r2SCAN+rVV10 run on Heusler Ni2HfGa finished: shear modulus = 41 GPa, Young's modulus = 114 GPa
r²SCAN run on Gd2Ni2Zn in P4/mbm, no. 127 finished: bulk modulus = 80 GPa